{"compound": "SnZrSe2Te2", "system": "sheet, +1.2% biaxial strain in its plane", "method": "MS2", "remark": "doubtful", "electronic density of states near the Fermi level (within about 0.2 eV) [states/eV per atom]": 0.173}
{"compound": "zinc-blende HfC", "space_group": "F-43m, cubic", "system": "-1.5% uniaxial strain along [001]", "method": "HSE06@PBE", "theoretical minimum direct band gap [eV]": 0.919}
{"compound": "Cs4 F12 Mn1 Ni3", "space_group": "R-3m, rhombohedral", "method": "PBE+U", "cell parameter a [angstrom]": 6.231, "cell parameter along the c axis [angstrom]": 30.09}
{"compound": "ordered Hf0.25Ti0.75N", "space_group": "P4/mmm, tetragonal", "method": "rSCAN", "electronic density of states near the Fermi level (within about 0.2 eV) [states/eV per atom]": 0.393}
{"compound": "Ba2 Cd1 Ge1 O5", "space_group": "Pmm2, orthorhombic", "system": "at 12 GPa", "method": "r2SCAN", "cell parameter a [angstrom]": 4.008, "cell length b [angstrom]": 8.058, "cell parameter along the c axis [angstrom]": 4.188, "mass density [g/cc]": 6.626, "average distance from each atom to its closest neighbor [angstrom]": 2.056, "distance from oxygen to the closest atom in its first coordination shell [angstrom]": 1.724}
{"compound": "C1 N1 Ta1 V1", "space_group": "Pmm2, orthorhombic", "method": "PBEsol", "electronic density of states near the Fermi level (within about 0.2 eV) [states/eV per atom]": 0.662, "max. atomic spin moment ms [μ_B]": 0.002}
{"compound": "SrCaMn2O6", "space_group": "P4/mmm", "method": "PBE+rVV10L", "remark": "not the ground state", "theoretical band gap [eV]": 0.00}
{"compound": "tetragonal NaNbO3", "space_group": "P4/mbm, tetragonal", "system": "-0.5% biaxial strain in the (100) plane", "method": "PET-OMAD-S+D3(BJ) (machine-learned potential)", "strain energy per atom [meV per atom]": 0.635, "average in-plane normal stress (+ tensile, − compressive) [GPa]": -1.804}